{"formula": "sinoite (disilicon dinitride oxide)", "case": "Mn substitutional on Si, charge 0, spin 3/2, about C1 symmetry, nucleus: Mn with 1 O at 1.77 Å and 3 N at 1.81 to 1.84 Å, part of the defect and with the most spin", "xc": "HSE06", "remark": "transition-metal guests' couplings missed their lab check; the orbital term is left out, and may be large", "principal ⁵⁵Mn hyperfine value (smallest in size) [MHz]": -62.7, "principal ⁵⁵Mn hyperfine value (middle in size) [MHz]": -96.0, "principal ⁵⁵Mn hyperfine value (largest in size) [MHz]": -140, "core-polarization part of the isotropic ⁵⁵Mn hyperfine coupling [MHz]": -233}